Simulation summary

crystal, system, theory, remark, result
out-diffusion of nitrogen at the (100) face of molybdenum, "1.3 N atoms/nm², from its most stable site 2.15 to 4.3 Å deep to that up to 2.15 Å deep", r2SCAN+rVV10 + harmonic transition-state theory on rescaled rev-vdW-DF2 geometries and vibrations, the same calculation in rev-vdW-DF2 missed its lab check, rate constant at 200 °C expressed as log₁₀(k/s⁻¹) 1.8; rate constant at 300 °C expressed as log₁₀(k/s⁻¹) 3.8; rate constant at 400 °C expressed as log₁₀(k/s⁻¹) 5.1
wurtzite-type Al0.67Sc0.33N doped with hafnium on 8.33% of the cation sites and carbon on 8.33% of the anion sites, "stress-free, one quasi-random Al28Sc16Hf4C4N44 cell", r²SCAN, the same calculation in r2SCAN+rVV10 missed its lab check, kt² 24.1 %